Within r²SCAN on HSE06 geometries, the carbon–oxygen complex (CSi–OC) in 3C-CSi (3C polytype, charge +1, spin 1/2, about C3v symmetry, nucleus: Si with 4 C at 1.87 to 1.92 Å, 2.67 Å from the atom with the most spin, mean of 3 alike) is found to have a ∫(ρ↑ − ρ↓) dV over the atom's Voronoi cell of 0.029 electrons. Within DD-PBE0 on HSE06 geometries, the carbon–tungsten complex (CO–WHf) in m-HfO₂ (charge -2, spin 1, on the O site with 4 Hf at a mean 2.20 Å, about C1 symmetry, nucleus: W with 1 C at 2.04 Å and 6 O at 2.07 to 2.23 Å, part of the defect and with the most spin) is found to have a ∫(ρ↑ − ρ↓) dV over the atom's Voronoi cell of 1.382 electrons. Co on Zr's site in monoclinic ZrO2 [P21/c] (charge +1, spin 2, about C1 symmetry, nucleus: Zr with 7 O at 2.04 to 2.28 Å, 3.15 Å from the atom with the most spin) was studied in PBEsol on HSE06 geometries (remark: a lower, rearranged state exists; the ground state is unsure; another electronic state than HSE06's), where its ∫(ρ↑ − ρ↓) dV over the atom's Voronoi cell equals 0.002 electrons. Substitutional gold adjacent to the vanadium interstitial in diamond cubic Si (charge 0, spin 1, about C3v symmetry, nucleus: Si with 3 Si at 2.32 to 2.33 Å and 1 Au at 2.34 Å, 4.92 Å from the atom with the most spin) was studied in DD-PBE0 on HSE06 geometries, where its ∫(ρ↑ − ρ↓) dV over the atom's Voronoi cell equals -0.088 electrons.